Computed values

We ran r²SCAN on cubic double perovskite Ba2YBiO6 and found that its avg. Bader vol. (Ba) is 23.9 Å3, its avg. Bader vol. (Y) is 11.7 Å3, its avg. Bader vol. (Bi) is 11.8 Å3 and its avg. Bader vol. (O) is 14.7 Å3.
We ran r²SCAN on tetragonal Ga1 Ni9 Sn2 (P4/mmm, no. 123) and found that its average volume per atom is 12.1 A^3/atom.
When tetragonal Mn1 O6 Ru1 Sn1 (P4_2nm, no. 102) is calculated with r2SCAN+U shifted to the HSE06 gap, the computed E_onset − Eg is 0.12 eV, the optical absorption edge at 10 μm⁻¹ (direct transitions only) is 2.08 eV, the direct-transition absorption coefficient α(589 nm) is 14 per μm and the limiting efficiency of a 0.5-micrometre-thick solar cell based on the direct absorption spectrum is 27.8 %.
We ran r2SCAN+rVV10 on orthorhombic At1 Cl3 Nb1 (Immm, no. 71) and found that its number of 4d electrons per niobium atom in filled states is 3.8, its number of 6p electrons per astatine atom in filled states is 4.8, its band center ε_6p − E_VBM of occupied At states is -2.02 eV, its number of 3p electrons per chlorine atom in filled states is 5.3 and its band center ε_3p − E_VBM of occupied Cl states is -3.13 eV.
When orthorhombic Ir3 Mn2 Ti1 (Cmmm, no. 65) is calculated with r2SCAN + spin-orbit coupling, the orbital moment μL of Ti for b-axis magnetisation is 0.008 μ_B and the orbital moment per Ti atom (M ∥ a) is 0.006 μ_B.
When orthorhombic As2 Cs1 Ga1 Rb2 (Ibam, no. 72) is calculated with r2SCAN+rVV10, the magnitude of CQ(Rb) is 24.0 MHz, the highest nuclear quadrupole resonance frequency of rubidium is 12.6 MHz, the electric field gradient Vzz at Ga is -1.34 ×10²¹ V/m², the EFG asymmetry parameter η at the Ga site is 0.55, the magnitude of CQ(Ga) is 5.53 MHz and the highest nuclear quadrupole resonance frequency of gallium is 2.90 MHz.
We ran r2SCAN+U+rVV10 on RbNaVI6 (P312) and found that its magnitude of CQ(Na) is 0.484 MHz, its highest nuclear quadrupole resonance frequency of sodium is 0.242 MHz, its electric field gradient Vzz at V is -7.69 ×10²¹ V/m², its EFG asymmetry parameter η at the V site is 0.00, its magnitude of CQ(V) is 9.67 MHz and its highest nuclear quadrupole resonance frequency of vanadium is 2.07 MHz.
When tetragonal Br5 Cs1 Sn2 (I4/mcm, no. 140) is calculated with r2SCAN+rVV10 shifted to the HSE06 gap, the optical absorption edge at 1 μm⁻¹ (direct transitions only) is 3.30 eV, the computed E_onset − Eg is 0.21 eV, the optical absorption edge at 10 μm⁻¹ (direct transitions only) is 3.44 eV, the direct-transition absorption coefficient α(589 nm) is 0.00 per μm and the limiting efficiency of a 0.5-micrometre-thick solar cell based on the direct absorption spectrum is 2.1 %.
When rhombohedral Ba1 F6 Os1 (R-3, no. 148) is calculated with r²SCAN, the magnetisation μ0M is 0.20 T.
When monoclinic C6H6CdCl2N4 (P2_1/c, no. 14) is calculated with r2SCAN+rVV10, the second-order elastic constant C11 is 27.4 GPa, the second-order elastic constant C12 is 11.7 GPa, the second-order elastic constant C13 is 12.6 GPa, the second-order elastic constant C22 is 54.1 GPa, the second-order elastic constant C23 is 13.4 GPa and the second-order elastic constant C33 is 25.6 GPa.
When tetragonal Cu1 Ga2 Zr2 (P4/mbm, no. 127) is calculated with r²SCAN, the mean Bader effective charge QB of Zr is 1.34 e, the mean Bader effective charge QB of Cu is -0.68 e and the mean Bader effective charge QB of Ga is -0.99 e.
When monoclinic Ga3 La1 Mg9 (C2/m, no. 12) is calculated with r²SCAN (remark: metallic, and in good metals electrons carry most of the heat), the Pugh ratio (K/G) is 1.51, the P-wave velocity VP is 5.19 km/s, the sound velocity vT (shear mode) is 3.08 km/s, the mean sound velocity vm is 3.41 km/s, the characteristic Debye temperature Θ is 365 K and the κL,min is 0.81 W/m·K.